{"compound": "reaction CFClBr₂(g) → CFBr₂(g) + Cl(g)", "method": "ωB97M-V//ωB97X-D3(BJ)", "remark": "not checked against measurements", "bond dissociation energy at 0 K [eV]": 3.23}
{"compound": "reaction SiF₂(OH)(g) → SiF(OH)(g) + F(g)", "method": "B2GP-PLYP-D3(BJ)//ωB97X-D3(BJ)", "remark": "not checked against measurements", "bond dissociation energy at 0 K [eV]": 4.52}
{"compound": "the gas-phase dissociation RhH(chd) → Rh(chd) + H", "system": "chd: 1,3-cyclohexadiene", "method": "r2SCAN-D4//ωB97X-D3(BJ)", "remark": "not checked against measurements", "bond dissociation energy at 0 K [eV]": 3.10}
{"compound": "unimolecular gas-phase decomposition of Pt(CO)₃(PH₃) to Pt(CO)₂(PH₃) + CO", "method": "PBE0-D3(BJ)//ωB97X-D3(BJ)", "remark": "not checked against measurements", "bond dissociation energy at 0 K [eV]": 0.85}
{"compound": "gas-phase dissociation Sn(CH2tBu)Cl3 → Sn(CH2tBu)Cl2 + Cl", "method": "B2GP-PLYP-D3(BJ)//ωB97X-D3(BJ)", "remark": "not checked against measurements", "bond dissociation energy at 0 K [eV]": 3.70}
{"compound": "the gas-phase dissociation SO2(OH) → SO2 + OH", "method": "ωB97M-V//ωB97X-D3(BJ)", "remark": "not checked against measurements", "bond dissociation energy at 0 K [eV]": 1.11}
{"compound": "reaction SnF₄(g) → SnF₃(g) + F(g)", "method": "CCSD(T)//ωB97X-D3(BJ)", "remark": "not checked against measurements", "bond dissociation energy at 0 K [eV]": 4.68}
{"compound": "reaction TaOF(g) → TaO(g) + F(g)", "method": "ωB97M-V//ωB97X-D3(BJ)", "remark": "not checked against measurements; spin-contaminated", "bond dissociation energy at 0 K [eV]": 5.90}
{"compound": "gas-phase dissociation EtCOMe → CH3CHC(O)CH3 + H", "system": "parent molecule: 2-butanone", "method": "B2GP-PLYP-D3(BJ)//ωB97X-D3(BJ)", "remark": "not checked against measurements", "bond dissociation energy at 0 K [eV]": 3.78}
{"compound": "gas-phase dissociation GeF(dmamp) → GeF + dmamp", "system": "dmamp: 1-dimethylamino-2-methyl-2-propoxo", "method": "ωB97M-V//ωB97X-D3(BJ)", "remark": "not checked against measurements", "bond dissociation energy at 0 K [eV]": 4.73}
{"compound": "the gas-phase dissociation Ge(GeH3)Cl3 → GeCl3 + GeH3", "method": "r2SCAN-D4//ωB97X-D3(BJ)", "remark": "not checked against measurements", "bond dissociation energy at 0 K [eV]": 2.70}
{"compound": "reaction TeO₂Cl₂(g) → TeO₂Cl(g) + Cl(g)", "method": "CCSD(T)//ωB97X-D3(BJ)", "remark": "not checked against measurements", "bond dissociation energy at 0 K [eV]": 2.42}
{"compound": "the gas-phase dissociation MeSO3H → CH3SO2 + OH", "system": "parent molecule: methanesulfonic acid", "method": "ωB97M-V//ωB97X-D3(BJ)", "remark": "not checked against measurements", "bond dissociation energy at 0 K [eV]": 3.75}
{"compound": "gas-phase dissociation AsMe2Ph → AsMe2 + Ph", "method": "ωB97M-V//ωB97X-D3(BJ)", "remark": "not checked against measurements", "bond dissociation energy at 0 K [eV]": 3.22}
{"compound": "reaction HfF₃Cl(g) → HfF₃(g) + Cl(g)", "method": "r2SCAN-D4//ωB97X-D3(BJ)", "remark": "not checked against measurements", "bond dissociation energy at 0 K [eV]": 5.31}
{"compound": "the gas-phase dissociation InH2(iPr) → InH2 + iPr", "method": "CCSD(T)//ωB97X-D3(BJ)", "remark": "not checked against measurements", "bond dissociation energy at 0 K [eV]": 2.36}